HSE12 gives the (010) facet of InSe3Y in P21/m (4.1 Å thin film) a CBM depth below vacuum of 3.69 eV.
HSEsol predicts that the (100) facet of As2GaIn4P3 in Imm2 (4.1 Å thin film) has a CBM depth below vacuum of 3.51 eV.
DFT-HSE06 predicts that the (010) facet of HgMgS2 in Pna21 (4.1 Å thin film) has a CBM depth below vacuum of 3.48 eV.
DFT-HSE06 gives the (110) facet of InMnScSe3 in Cmcm (7.4 Å thin film) (remark: not the ground state; doubtful) a CBM depth below vacuum of 4.02 eV.
WC gives a (11-20) film of BaAlSnH (about 11 Å thick (on the ordered crystal's own axes)) a CBM depth below vacuum of 3.32 eV.
DFT-r2SCAN gives the (010) facet of BaPb4Se5 in Immm (6.2 Å thin film) a CBM depth below vacuum of 2.72 eV.
DFT-PBEsol gives the (100) facet of INaO3 in Pnma (9.6 Å thin film) a CBM depth below vacuum of 3.46 eV.
DFT-PBEsol gives the (11-20) surface of CsY2TlSe4 in P-6m2 (6.2 Å film) a CBM depth below vacuum of 2.68 eV.